Simulation summary

With r²SCAN, we obtain for a neutral O monovacancy (V_O) in Na2SeO4 (Fddd) (28-atom supercell, referenced to the pure elements) a defect formation energy of 1.47 eV.
With GGA-PBEsol, we obtain for a neutral Ag vacancy in NaAg2 (Fd-3m) (24-atom cell, Ag-rich) (remark: doubtful: it includes the strain energy of another functional's geometry) a defect formation energy of 1.04 eV.
Calculations on the neutral H interstitial (H_i) in K2TaNbO6 (P4/mmm) (30-atom supercell, referenced to the pure elements) with MACE-MPA-0 (machine-learned potential) yield a defect formation energy of 2.60 eV.
With PBE+D3(BJ), we obtain for a neutral Ti antisite on the Mo site (Ti_Mo) (site 1 of 2) in TiMo2ReS8 (Pmm2) (24-atom supercell, referenced to the pure elements) a defect formation energy of -2.25 eV.